| Compound | Space group | System | Theory | Remark | Result |
|---|---|---|---|---|---|
| Ag1 Au1 Sc1 Y1(110) surface | F4̄3m | 7.4 Å thick | r2SCAN+D3(BJ)-ATM | - | surface energy γ 1.3 J/m2 |
| C2 Si1 Ta1 | Cm | substitutional P impurity at the C site (site 5 of 8), 1 out of 24 | PBEsol | doubtful: it relaxed to a cell whose proportions differ from the given one's by over 8% | substitution energy E_sub 0.9 eV |
| As2 Ir1 La1 Pd1 | P4/nmm | substitutional Sn impurity at the As site (5-fold site), 1 out of 16 | HISS | doubtful: the differences between the cells may be largely numerical noise or rounding | density of states N(E) averaged over approximately EF ± 0.4 eV 0.313 states/eV per atom |
| Ti3Ir2NiIn2Al | Amm2 | - | PET-OMat-S (machine-learned potential) | without LO-TO splitting | top zone-centre optical mode 358 cm⁻¹ |